[DFT-r2SCAN] low-density a-InGaZnO4 model with ρ = 5.24 g·cm⁻³, O atom (bonded to 2 In and 2 Zn; 3.53 Å from the defect) at interstitial H (charge +1; as a hydroxyl; nearest metals Zn at 2.6 Å, Zn at 2.6 Å, In at 2.8 Å, In at 2.9 Å and Ga at 3.2 Å) (remark: such values missed their lab check; a learned potential made the glass): ¹⁷O C_Q = 3.14 MHz, EFG asymmetry parameter η = 0.68
[PBEsol on r²SCAN+rVV10 geometries] Mg in place of Ti at the head-to-tail 90° domain wall on (101) in tetragonal PbTiO3, charge -2, defect at (0.5, 0.5, 0.5) of the non-polar parent's cell, one defect per 89 Å² of wall (remark: not checked against measurements; the periodic cell distorts the wall's potential step; uncorrected for its images' field, which can attract the wall; a lower bound): overall DW propagation barrier across the defect site (easier direction) = 0.179 eV, maximum cumulative energy rise as the domain wall passes the defect, harder direction = 0.181 eV
[DFT-r2SCAN] interstitial O in amorphous In-Ga-Zn oxide (In:Ga:Zn = 2:1:2), at a site where it rests at charge 0 as a peroxide ion, with O bonded to Zn at 1.99 Å, Zn at 1.99 Å, and O bonded to Zn at 1.96 Å, In at 2.24 Å, Fermi level at the conduction band minimum, against ½O2 (remark: a learned potential made the glass; not checked against measurements, and a related check on crystals missed; one site in one model): formation energy at charge 0 = 0.31 eV, formation energy at charge -2 = -0.64 eV
[B2GP-PLYP-D3(BJ)//ωB97X-D3(BJ)] gas-phase dissociative electron attachment e⁻ + Ir(Me-amd)(C2H4)2 → Ir(C2H4)2⁻ + Me-amd, Me-amd: N,N'-dimethylacetamidinato (remark: not checked against measurements): thermochemical onset at 0 K = 2.86 eV